Simulation summary

Compound & Symmetry & Method & Result \\
\hline
MoPt6Ga & P4/mmm & r2SCAN meta-GGA & plasma energy ħω_p 3.28 eV; root-mean-square Fermi velocity 3.40 ×10⁵ m/s; electrical resistivity times electron MFP 17.9 ×10⁻¹⁶ Ω m²; lowest Drude plasma frequency 2.46 eV; largest principal plasma frequency 3.62 eV; resistivity–mean free path product along the best axis 15.4 ×10⁻¹⁶ Ω m² \\
orthorhombic SrY$_3$Se$_4$ (strontium yttrium selenide) & Cmmm, no. 65 & r2SCAN+rVV10 & plasma energy ħω_p 4.73 eV; root-mean-square Fermi velocity 7.16 ×10⁵ m/s; electrical resistivity times electron MFP 16.6 ×10⁻¹⁶ Ω m²; lowest Drude plasma frequency 4.59 eV; largest principal plasma frequency 4.95 eV; resistivity–mean free path product along the best axis 15.4 ×10⁻¹⁶ Ω m² \\
monoclinic La$_7$Pt$_4$Au intermetallic & Cm, no. 8 & r2SCAN meta-GGA & plasma energy ħω_p 2.23 eV; root-mean-square Fermi velocity 2.76 ×10⁵ m/s; electrical resistivity times electron MFP 29.3 ×10⁻¹⁶ Ω m²; lowest Drude plasma frequency 2.03 eV; largest principal plasma frequency 2.43 eV; resistivity–mean free path product along the best axis 25.5 ×10⁻¹⁶ Ω m² \\
LaNiAl2 & Cmcm & r2SCAN meta-GGA & plasma energy ħω_p 3.68 eV; root-mean-square Fermi velocity 4.47 ×10⁵ m/s; electrical resistivity times electron MFP 17.5 ×10⁻¹⁶ Ω m²; lowest Drude plasma frequency 3.32 eV; largest principal plasma frequency 4.16 eV; resistivity–mean free path product along the best axis 13.9 ×10⁻¹⁶ Ω m² \\
IrV2S4 & C2/m & r2SCAN meta-GGA & plasma energy ħω_p 1.22 eV; root-mean-square Fermi velocity 1.87 ×10⁵ m/s; electrical resistivity times electron MFP 66.5 ×10⁻¹⁶ Ω m²; lowest Drude plasma frequency 1.12 eV; largest principal plasma frequency 1.34 eV; resistivity–mean free path product along the best axis 55.0 ×10⁻¹⁶ Ω m² \\
orthorhombic PdPt$_{14}$As (palladium platinum arsenide) & Amm2, no. 38 & r2SCAN meta-GGA & plasma energy ħω_p 6.26 eV; root-mean-square Fermi velocity 4.67 ×10⁵ m/s; electrical resistivity times electron MFP 6.44 ×10⁻¹⁶ Ω m²; lowest Drude plasma frequency 5.65 eV; largest principal plasma frequency 6.58 eV; resistivity–mean free path product along the best axis 5.92 ×10⁻¹⁶ Ω m² \\
rhombohedral La$_8$O$_5$N$_3$ & R-3m, no. 166 & r2SCAN meta-GGA & plasma energy ħω_p 4.95 eV; root-mean-square Fermi velocity 7.04 ×10⁵ m/s; electrical resistivity times electron MFP 14.8 ×10⁻¹⁶ Ω m²; lowest Drude plasma frequency 4.84 eV; largest principal plasma frequency 5.00 eV; resistivity–mean free path product along the best axis 14.6 ×10⁻¹⁶ Ω m² \\
Pt13Cu3 & Amm2 & r2SCAN meta-GGA & plasma energy ħω_p 4.62 eV; root-mean-square Fermi velocity 3.15 ×10⁵ m/s; electrical resistivity times electron MFP 8.44 ×10⁻¹⁶ Ω m²; lowest Drude plasma frequency 4.53 eV; largest principal plasma frequency 4.79 eV; resistivity–mean free path product along the best axis 8.32 ×10⁻¹⁶ Ω m² \\
CoFeGe4 & Cmmm, no. 65 & r2SCAN meta-GGA & plasma energy ħω_p 2.73 eV; root-mean-square Fermi velocity 4.82 ×10⁵ m/s; electrical resistivity times electron MFP 33.2 ×10⁻¹⁶ Ω m²; lowest Drude plasma frequency 2.14 eV; largest principal plasma frequency 3.61 eV; resistivity–mean free path product along the best axis 21.7 ×10⁻¹⁶ Ω m² \\
orthorhombic LaMg$_4$Cu intermetallic & Pmma, no. 51 & r2SCAN meta-GGA & plasma energy ħω_p 3.32 eV; root-mean-square Fermi velocity 4.19 ×10⁵ m/s; electrical resistivity times electron MFP 20.3 ×10⁻¹⁶ Ω m²; lowest Drude plasma frequency 2.47 eV; largest principal plasma frequency 4.28 eV; resistivity–mean free path product along the best axis 13.3 ×10⁻¹⁶ Ω m² \\
MnFeZn & I4mm & r2SCAN meta-GGA & plasma energy ħω_p 5.79 eV; root-mean-square Fermi velocity 6.34 ×10⁵ m/s; electrical resistivity times electron MFP 11.4 ×10⁻¹⁶ Ω m²; lowest Drude plasma frequency 5.67 eV; largest principal plasma frequency 5.85 eV; resistivity–mean free path product along the best axis 10.3 ×10⁻¹⁶ Ω m² \\
monoclinic Ca$_8$Rh$_2$Ir intermetallic & Cm, no. 8 & r2SCAN meta-GGA & plasma energy ħω_p 2.49 eV; root-mean-square Fermi velocity 3.83 ×10⁵ m/s; electrical resistivity times electron MFP 32.0 ×10⁻¹⁶ Ω m²; lowest Drude plasma frequency 2.13 eV; largest principal plasma frequency 3.06 eV; resistivity–mean free path product along the best axis 22.8 ×10⁻¹⁶ Ω m² \\
rhombohedral CeY$_2$Cu$_2$Al$_7$ intermetallic & R-3m, no. 166 & r2SCAN meta-GGA & plasma energy ħω_p 3.10 eV; root-mean-square Fermi velocity 3.89 ×10⁵ m/s; electrical resistivity times electron MFP 21.5 ×10⁻¹⁶ Ω m²; lowest Drude plasma frequency 2.39 eV; largest principal plasma frequency 3.39 eV; resistivity–mean free path product along the best axis 17.9 ×10⁻¹⁶ Ω m² \\
Y3NiIn2Ga3 & P-62m & r2SCAN meta-GGA & plasma energy ħω_p 2.88 eV; root-mean-square Fermi velocity 4.16 ×10⁵ m/s; electrical resistivity times electron MFP 27.8 ×10⁻¹⁶ Ω m²; lowest Drude plasma frequency 2.12 eV; largest principal plasma frequency 3.19 eV; resistivity–mean free path product along the best axis 24.5 ×10⁻¹⁶ Ω m² \\
Pt7In & Fm-3m & r2SCAN meta-GGA & plasma energy ħω_p 5.78 eV; root-mean-square Fermi velocity 4.02 ×10⁵ m/s; electrical resistivity times electron MFP 6.56 ×10⁻¹⁶ Ω m² \\
orthorhombic SrCa$_2$Zn intermetallic & Cmcm, no. 63 & r2SCAN meta-GGA & plasma energy ħω_p 2.84 eV; root-mean-square Fermi velocity 3.37 ×10⁵ m/s; electrical resistivity times electron MFP 22.9 ×10⁻¹⁶ Ω m²; lowest Drude plasma frequency 2.31 eV; largest principal plasma frequency 3.20 eV; resistivity–mean free path product along the best axis 19.2 ×10⁻¹⁶ Ω m² \\
rhombohedral Cu$_4$SbP$_{10}$ & R3m, no. 160 & r2SCAN meta-GGA & plasma energy ħω_p 2.72 eV; root-mean-square Fermi velocity 5.17 ×10⁵ m/s; electrical resistivity times electron MFP 35.8 ×10⁻¹⁶ Ω m²; lowest Drude plasma frequency 2.04 eV; largest principal plasma frequency 3.01 eV; resistivity–mean free path product along the best axis 28.5 ×10⁻¹⁶ Ω m² \\
cubic ZrCuAgIn intermetallic & F-43m, no. 216 & r2SCAN meta-GGA & plasma energy ħω_p 5.01 eV; root-mean-square Fermi velocity 7.09 ×10⁵ m/s; electrical resistivity times electron MFP 13.9 ×10⁻¹⁶ Ω m² \\
Hf2GaAs3 & P-4m2 & r2SCAN meta-GGA & plasma energy ħω_p 4.20 eV; root-mean-square Fermi velocity 6.65 ×10⁵ m/s; electrical resistivity times electron MFP 19.8 ×10⁻¹⁶ Ω m²; lowest Drude plasma frequency 2.33 eV; largest principal plasma frequency 4.87 eV; resistivity–mean free path product along the best axis 14.9 ×10⁻¹⁶ Ω m² \\
orthorhombic Sr$_2$IrCuIn$_4$ intermetallic & Amm2, no. 38 & r2SCAN meta-GGA & plasma energy ħω_p 3.72 eV; root-mean-square Fermi velocity 5.31 ×10⁵ m/s; electrical resistivity times electron MFP 20.4 ×10⁻¹⁶ Ω m²; lowest Drude plasma frequency 3.15 eV; largest principal plasma frequency 4.20 eV; resistivity–mean free path product along the best axis 16.6 ×10⁻¹⁶ Ω m² \\
monoclinic Ba$_6$Zn$_2$N (barium zinc nitride) & P2$_1$/c, no. 14 & r2SCAN meta-GGA & plasma energy ħω_p 0.83 eV; root-mean-square Fermi velocity 1.71 ×10⁵ m/s; electrical resistivity times electron MFP 137 ×10⁻¹⁶ Ω m²; lowest Drude plasma frequency 0.63 eV; largest principal plasma frequency 0.98 eV; resistivity–mean free path product along the best axis 110 ×10⁻¹⁶ Ω m² \\
orthorhombic Cu$_5$Au$_6$As (copper gold arsenide) & Immm, no. 71 & r2SCAN meta-GGA & plasma energy ħω_p 4.90 eV; root-mean-square Fermi velocity 7.06 ×10⁵ m/s; electrical resistivity times electron MFP 15.7 ×10⁻¹⁶ Ω m²; lowest Drude plasma frequency 4.31 eV; largest principal plasma frequency 5.45 eV; resistivity–mean free path product along the best axis 13.1 ×10⁻¹⁶ Ω m² \\
Cu3Al & P63/mmc & r2SCAN meta-GGA & plasma energy ħω_p 8.08 eV; root-mean-square Fermi velocity 9.98 ×10⁵ m/s; electrical resistivity times electron MFP 8.01 ×10⁻¹⁶ Ω m²; lowest Drude plasma frequency 7.53 eV; largest principal plasma frequency 9.08 eV; resistivity–mean free path product along the best axis 6.60 ×10⁻¹⁶ Ω m² \\
Ni5Pd6Cu & Immm & r2SCAN meta-GGA & plasma energy ħω_p 5.53 eV; root-mean-square Fermi velocity 3.70 ×10⁵ m/s; electrical resistivity times electron MFP 8.87 ×10⁻¹⁶ Ω m²; lowest Drude plasma frequency 5.47 eV; largest principal plasma frequency 5.60 eV; resistivity–mean free path product along the best axis 8.40 ×10⁻¹⁶ Ω m² \\